Calculated properties

Be16NiTa2 (0001) [R3m], ISPIN = 1
functional: DFT-r2SCAN
surface energy: 2.57 J/m²

ZnLa2O4 (110) [Cmce]
functional: DFT-r2SCAN
surface energy: 0.99 J/m²

Y2Zn5Si [Cmcm], (131) surface
functional: DFT-r2SCAN
surface energy: 1.44 J/m²

Al2YSi2 (10-12) [P-3m1]
functional: DFT-r2SCAN
surface energy: 0.88 J/m²

AlGaN2 (11-20) [P3m1]
functional: r2SCAN+rVV10
surface energy: 2.43 J/m²

zinc-blende BiGa (100)
functional: r2SCAN+rVV10
surface energy: 0.63 J/m²

GaFeMn (100) [Pnma]
functional: DFT-r2SCAN
surface energy: 1.67 J/m²

B2 CdCa (321) [Pm-3m]
functional: DFT-r2SCAN
surface energy: 0.75 J/m²

LiNi4Zn8 [I4/mmm], (111) surface, no spin
functional: DFT-r2SCAN
surface energy: 1.45 J/m²

TlLaF4 [P4/mmm], (103) surface
functional: DFT-r2SCAN
surface energy: 0.29 J/m²

BaZnO2 [P3121], (10-10) surface
functional: DFT-r2SCAN
surface energy: 0.98 J/m²

IrNi7 (111) [Fm-3m]
functional: DFT-r2SCAN
surface energy: 2.10 J/m²

YCu2Ge2 [I4/mmm], (104) surface
functional: DFT-r2SCAN
surface energy: 1.17 J/m²

GaZn2O2N (10-10) [P63mc]
functional: r2SCAN+rVV10
surface energy: 1.64 J/m²

MgGeAs2 [I-42d], (001) surface
functional: r2SCAN+rVV10
surface energy: 0.93 J/m²

Ti6Ge2C (10-13) [P-3m1]
functional: DFT-r2SCAN
surface energy: 2.06 J/m²